{"compound": "Hf4CoRu3", "space_group": "Pmmm", "method": "r2SCAN", "shear modulus [GPa]": 92.8, "elastic modulus [GPa]": 240, "Poisson's ratio (μ)": 0.29, "mass per unit volume [g cm⁻³]": 13.4, "inverse volume compressibility [GPa]": 191, "universal anisotropy index A^U": 0.12}
{"compound": "SbCl5", "space_group": "P21/c", "system": "121Sb Mössbauer spectrum", "method": "r2SCAN+rVV10", "average isomer shift relative to InSb [mm/s]": 4.25}
{"compound": "SrSnO3", "space_group": "Imma", "method": "r2SCAN with spin–orbit coupling", "VB spin splitting [meV]": 0.00, "linear-in-k valence-band spin-splitting parameter [eV Å]": 0.00, "conduction band spin-splitting energy [meV]": 0.00, "spin-splitting coefficient α for conduction electrons [eV Å]": 0.00}
{"compound": "Pd2AuZn6", "space_group": "P-62m", "method": "r2SCAN", "C_abs/V of a small sphere in water (400–700 nm) [μm²/μm³]": 21, "C_abs/V of a small sphere in water (700–1350 nm) [μm²/μm³]": 1.9}